* clean C54 TiSi2(001) surface, surface Ti atom (bonded to 8 Si, and to Cl of the adsorbate; 0.1 Å above the adsorbate-free surface's top heavy atom; one of 2 alike) beside reacted SiCl2 (split into Si (on Si and Ti) and 2 × Cl (on Ti)), adsorbate coverage of 0.64 per nm²: r2SCAN+rVV10 (remark: the thin slab distorts; the surface is metastable, as it has a lower form; other products may be lower) minimum Ti–Si bond length 2.65 Å, maximum Ti–Si bond length 2.82 Å, Ti(surface)-Cl(adsorbate) bond distance 2.26 Å